Simulation summary

formula, symmetry, case, theory, electron affinity (EA) [eV]
Ag2HgSiS3Se, Cm, "(010) surface, 11.8 Å film", DFT (PBEsol), 4.90